Computed values

compound  functional  E_ads(H) from BEEF-vdW [eV]  OH adsorption energy (BEEF-vdW) [eV]  BEEF-vdW adsorption energy difference E_ads(H) − E_ads(OH) [eV]
A15 Nb3Te(110) slab  BEEF-vdW, on RPBE's structures  -0.80  -2.17  1.36